First-principles data

an isolated neutral La–Lu atom pair (lowest state found, referenced to the free atoms) was studied in scalar-relativistic Hartree-Fock (remark: not checked against measurements), where its interaction energy (2.6 Å apart) equals 0.078 eV.
an isolated neutral N–Ti atom pair (lowest state found, referenced to the free atoms) was studied in scalar-relativistic LDA (remark: not checked against measurements), where its interaction energy (1.4 Å apart) equals -6.527 eV.
Within scalar-relativistic Hartree-Fock, an isolated pair of neutral Ca and Pb atoms (lowest electronic state found, relative to the separate atoms) (remark: not checked against measurements) is found to have an interaction energy (0.3 Å apart) of 9361.7 eV, an interaction energy (0.35 Å apart) of 6306.9 eV, an interaction energy (0.4 Å apart) of 4357.2 eV, an interaction energy (0.45 Å apart) of 3092.1 eV, an interaction energy (0.5 Å apart) of 2261.7 eV and an interaction energy (0.6 Å apart) of 1290.8 eV.
an isolated neutral Cd–Xe atom pair (lowest state found, referenced to the free atoms) was studied in scalar-relativistic r2SCAN (remark: not checked against measurements), where its interaction energy (0.8 Å apart) equals 737.5 eV, its interaction energy (0.9 Å apart) equals 472.1 eV, its interaction energy (1 Å apart) equals 300.5 eV, its interaction energy (1.1 Å apart) equals 193.2 eV, its interaction energy (1.2 Å apart) equals 126.5 eV and its interaction energy (1.3 Å apart) equals 84.65 eV.
an isolated neutral As–Pd atom pair (lowest state found, referenced to the free atoms) was studied in scalar-relativistic Hartree-Fock (remark: not checked against measurements), where its interaction energy (0.7 Å apart) equals 708.4 eV, its interaction energy (0.8 Å apart) equals 437.7 eV, its interaction energy (0.9 Å apart) equals 276.4 eV, its interaction energy (1 Å apart) equals 173.7 eV, its interaction energy (1.1 Å apart) equals 106.8 eV and its interaction energy (1.2 Å apart) equals 65.90 eV.
an isolated neutral Zn–Br atom pair (lowest state found, referenced to the free atoms) was studied in scalar-relativistic ωB97M-V (remark: not checked against measurements), where its interaction energy (0.25 Å apart) equals 10657.7 eV, its interaction energy (0.3 Å apart) equals 6990.5 eV, its interaction energy (0.35 Å apart) equals 4620.2 eV, its interaction energy (0.4 Å apart) equals 3195.2 eV, its interaction energy (0.45 Å apart) equals 2297.6 eV and its interaction energy (0.5 Å apart) equals 1674.6 eV.
Within scalar-relativistic PBE0, a neutral Na atom interacting with a second neutral Na atom in vacuum (lowest state found, referenced to the free atoms) (remark: not checked against measurements) is found to have an interaction energy (0.1 Å apart) of 9153.7 eV, an interaction energy (0.125 Å apart) of 6428.5 eV, an interaction energy (0.15 Å apart) of 4755.4 eV, an interaction energy (0.2 Å apart) of 2872.7 eV, an interaction energy (0.25 Å apart) of 1854.5 eV and an interaction energy (0.3 Å apart) of 1234.0 eV.
Within scalar-relativistic ωB97M-V, an isolated neutral Li–Xe atom pair (lowest state found, referenced to the free atoms) (remark: not checked against measurements) is found to have an interaction energy (0.1 Å apart) of 10757.5 eV, an interaction energy (0.125 Å apart) of 7446.0 eV, an interaction energy (0.15 Å apart) of 5449.8 eV, an interaction energy (0.2 Å apart) of 3235.6 eV, an interaction energy (0.25 Å apart) of 2055.2 eV and an interaction energy (0.3 Å apart) of 1366.2 eV.